Simulation summary

## trigonal KRhTe2 (P-3m1), cobalt replacing rhodium (CoRh), on 1 of 9 sublattice sites
hybrid DFT (HSE06) results
substitutional energy: 1.27 eV

## trigonal Hf2ZrNbS8 (P-3m1), selenium replacing sulfur (SeS) (site 1 of 4), on 1 of 24 sublattice sites
r2SCAN+SOC results
remark: doubtful: it includes the strain energy of another functional's geometry
substitutional energy: 0.46 eV